Calculated properties

α-cristobalite SiO2(101) with 4.9 single silanols per nm², reaction O-GaEt2* + H2O2 → O-GaEt(OOH)* + C2H6 (co-reactant's ligand exchange; following O-H* + GaEt3 → O-GaEt2* + C2H6; the grafted Ga is bonded to one O and one OH of the surface), 1.63 nm² cell
functional: r²SCAN+rVV10
ZPE(TS) − ZPE(adsorbed reactants): -0.15 eV
change in zero-point energy from the separated reactants to the transition state: -0.10 eV
zero-point energy correction to the reaction energy (separated reactants to separated products): 0.02 eV

amorphous In-Ga-Zn oxide (In:Ga:Zn = 4:1:1), In atom (with a share of the trapped electrons; neighbours O at 2.14, 2.26, 2.31 and 2.35 Å; nearest metal In at 3.37 Å; 4.13 Å from the defect) at interstitial H (charge -1; as a hydroxyl; nearest metals Zn at 2.3 Å, In at 2.6 Å, In at 2.6 Å, Zn at 2.9 Å and In at 3.0 Å)
functional: HSE06 on r²SCAN geometries
remark: such values missed their lab check, which had only other elements; a learned potential made the glass; it may ionize in a larger cell; metals trap two of the electrons, and in HSE06 such forms are almost never as stable as charge +1
¹¹⁵In nuclear quadrupole coupling constant (C_Q): -182 MHz
asymmetry η$_{Q}$ of the quadrupole coupling tensor: 0.39

Si0.5Ge0.5(100)-(2×1), with one Cl on each dimer atom, O atom (in OH; bonded to H, and to 2 Si of the surface) of reacted H2O2 (split into 2 × OH (on Si)), coverage 0.82 per nm²
functional: PBEsol ΔSCF on r²SCAN+rVV10 geometries
remark: not checked against measurements; one random arrangement of the alloy; other products may be lower
O 1s XPS chemical shift vs. O bonded to both H and O in the free H$_{2}$O$_{2}$ molecule: -2.60 eV

Y:HfO$_{2}$ in the antipolar Pbca phase, 12.5 cation% Y, with compensating V_O on 3.12% of O sites, in-plane lattice fixed to the polar phase's (111) plane at -2% biaxial strain, most stable orientation of this phase, one Hf$_{28}$Y$_{4}$O$_{62}$ special quasirandom structure
functional: r²SCAN+rVV10
average QTAIM atomic charge of Y: 2.25 e
average QTAIM atomic charge of Hf: 2.72 e
average QTAIM atomic charge of O: -1.37 e

amorphous HfO$_{2}$ surface at a coverage of 6.7 OH per nm², Cl atom (bonded to Hf of the surface) of reacted SiMeCl3 (split into CH3Cl2Si (on O) and Cl (on Hf)), 0.84 nm⁻² coverage
functional: HSE06 ΔSCF on r²SCAN+rVV10 geometries
remark: not checked against measurements; one small patch, and a learned potential made the glass; other products may be lower
core-level Cl 2p3/2 binding-energy shift (relative to Cl bonded to Si in gaseous SiMeCl3): -4.15 eV

amorphous InGaZnO$_{4}$ surface at a coverage of 6.9 OH per nm², C atom (in C6H14O2Ti; bonded to 3 H and C; one of 4 alike) of the adsorbed product of the step O-H* + O-Ti(OiPr)3* → (O)2Ti(OiPr)2* + iPrOH (earlier: Ti(OiPr)4 binds at O-H and loses OiPr as iPrOH), 0.86 nm⁻² coverage
functional: HSE06 ΔSCF on r²SCAN+rVV10 geometries
remark: its lab check passed, but had no case like this; one small patch, and a learned potential made the glass; the surface is metastable, as it has a lower form; the product may have lower forms
BE(C 1s) relative to E$_{vac}$ of the surface prior to adsorption (single-line experimental calibration): 289.80 eV

vanadium aluminum carbide (P6$_{3}$/mmc, No. 194), tin diffusion by exchange with a vacancy, substituting for Al, as a complex with a vacant Al site
functional: r²SCAN
remark: this method missed its lab check
activation energy of diffusion at a fixed vacancy concentration: 0.46 eV

indium phosphide (F$\bar{4}$3m, No. 216), P-site Ga in the core of the 30° P-core Shockley partial, Burgers vector 1/6⟨112⟩, line along ⟨110⟩, glide plane (111), core structure: glide set, with its core atoms paired along the line, one defect per 16.7 Å of line
functional: HSE06 on r²SCAN geometries
remark: not checked against measurements
bulk defect level (-1/-2) above E$_{v}$: 1.09 eV

HfB2 (P6/mmm), Cr migration by the vacancy mechanism, on Hf's site, paired with a vacancy of Hf
functional: r²SCAN
Q$_{B}$(Cr, TS) from Bader charge analysis: 0.84 e
local magnetic moment on Cr in the transition state: 2.31 μ_B
relaxation volume ΔV$_{rel}$ at the transition state: -0.6 Å3
shortest Cr–B separation in the transition-state geometry: 2.32 Å
shortest Cr–Hf separation in the transition-state geometry: 2.58 Å

(In, Gd) co-doped layered hexagonal AlN with 4.17% In and 4.17% Gd on the cation sites, layers held flat, stress-free, Al$_{44}$In$_{2}$Gd$_{2}$N$_{48}$ SQS supercell, one configuration
functional: r²SCAN
remark: not checked against measurements
ΔE vs. wurtzite (B4): 258.1 meV per formula unit

amorphous In-Zn oxide (In:Zn = 5:1), O atom (bonded to 4 In at 2.08 to 2.26 Å), defect-free, quenched sample 7
functional: LAK on r²SCAN geometries
remark: such values missed their lab check; a learned potential made the glass
C_Q(¹⁷O): -2.08 MHz

amorphous In-Ga-Zn oxide (In:Ga:Zn = 3:2:1), O atom (bonded to 1 In and 2 Ga; 2.43 Å from the defect) at an O vacancy holding two H (charge +2; as one H on metal and a hydroxyl; the missing O was bonded to 1 In, 1 Ga and 1 Zn; nearest metals Zn at 1.9 Å, Ga at 1.9 Å, In at 2.3 Å, Ga at 3.3 Å and In at 3.7 Å)
functional: r²SCAN
remark: not checked against measurements; a learned potential made the glass; without the cell's charged background, about 0.2 eV higher per unit of positive charge; with the core hole its sign may differ
O 1s XPS binding energy shift (initial-state approximation) referenced to the mean of all O sites in the defect-free film: 0.66 eV
initial-state O 1s core-level shift (CLS) from the same atom's binding energy in the pristine structure: 0.46 eV

gaseous BMe(NEt2), name: (diethylamido)(methyl)boron
functional: binary-encounter-Bethe (BEB) theory on G0W0 levels//ωB97X-D3(BJ)
remark: not checked against measurements
electron-impact total ionization cross section (TICS) at 50 eV: 18.6 Å²
electron-impact total ionization cross section (TICS) at 70 eV: 19.5 Å²
electron-impact total ionization cross section (TICS) at 100 eV: 18.9 Å²
electron-impact total ionization cross section (TICS) at 200 eV: 14.8 Å²
electron-impact total ionization cross section (TICS) at 500 eV: 8.60 Å²
electron-impact total ionization cross section (TICS) at 1000 eV: 5.19 Å²

H-passivated Si(100)-2×1 surface made up of H–Si–Si–H dimers, band of the C-O stretch of O bonded to C and Ir (mixed with the antisymmetric deformation of CH3 bonded to C; C-C stretch of CH bonded to two C; the lower in wavenumber of 2 such; one mode per cell) at the reacting site after the step Si-H* + Ir(acac)3 → Si-Ir(acac)2* + Hacac, cell covering 1.2 square nanometres
functional: rev-vdW-DF2
remark: the product may have lower forms
mean bond length ⟨r⟩ of the stretching bonds: 1.291 Å

clean (1$\bar{1}$02)-oriented α-Al$_{2}$O$_{3}$ surface, surface O atom (bonded to H and 3 Al; donating an H bond to Cl; 0.1 Å above the adsorbate-free surface's top heavy atom) beside reacted HCl (split into Cl (on Al) and H (on O)), 0.82 nm⁻² coverage
functional: r²SCAN on r²SCAN+rVV10 geometries
remark: other products may be lower
initial-state Bader charge of O (no core hole): -1.56 e
Bader charge of O with the core hole (hole charge included): -0.94 e

amorphous In-Ga-O with In:Ga = 2:1, In atom (bonded to 6 O; 2.64 Å from the defect) at interstitial H (charge -1; as a hydroxyl; nearest metals In at 2.4 Å, Ga at 2.4 Å, In at 2.6 Å, In at 2.6 Å and In at 3.1 Å)
functional: r²SCAN
remark: such values missed their lab check, which had only other elements; a learned potential made the glass; metals trap two of the electrons, and in HSE06 such forms are almost never as stable as charge +1; includes a lasting rearrangement of the glass
¹¹⁵In nuclear quadrupole coupling constant (C_Q): 265 MHz
asymmetry η$_{Q}$ of the quadrupole coupling tensor: 0.82